We ran HSE03 on CdHg3S4 (P-43m) (remark: doubtful: it includes the strain energy of another functional's geometry) and found that its ΔE$_{mix}$ vs. F$\bar{4}$3m CdS and F$\bar{4}$3m HgS is 0.482 meV atom⁻¹.